DFT results

β-Ga2O3 (C2/m) with Ta on 8.33% of the Ga sites (3.2×10²¹ cm⁻³), periodic array of neutral dopants, site beside 6 O, at the undoped r2SCAN lattice, site symmetry m, no spin-orbit coupling by r2SCAN meta-GGA (remark: not checked against measurements; dopant states pin the Fermi level, so the carrier count is an estimate) → projection of the CBM state onto Ta 8.0 %, CB edge exchange splitting (minority spin minus majority spin) 0.116 eV